Calculated properties

r2SCAN on rescaled RPBE geometries predicts that the He interstitial in nickel in #225 (ferromagnetic, most stable site, He next to 4 Ni, He taken from He gas) (remark: not checked against measurements; this functional tends to overestimate metals' moments) has a solution energy (without zero-point energy) of 4.75 eV and a solution energy (with zero-point energy from RPBE) of 4.83 eV.
RPBE on r2SCAN geometries gives Ni on Ti's site in Ti5Si3 in P63/mcm (the lowest of the inequivalent sites, rich limits set by the pure elements or spontaneous vacancies, ignoring other compounds) (remark: not checked against measurements; a lower electronic state may exist) a solution energy (Ti-rich, Ni from bulk Ni) of 0.87 eV and a solution energy (Si-rich, Ni from bulk Ni) of -0.33 eV.
r2SCAN gives Ru on Ti's site in TiAl3 in I4/mmm (remark: not checked against measurements) a solution energy (against bulk Ru and bulk Ti) of 0.05 eV.
PBEsol on r2SCAN geometries gives an isolated Ca atom dissolved in bond-switching-generated amorphous SiO$_{2}$ of standard density (charge 0, mean over cells' lowest sites) (remark: not checked against measurements; the glass is a bond-switching model) a solution energy (against bulk Ca) of -0.70 eV and a solution energy (against a free Ca atom) of -2.81 eV.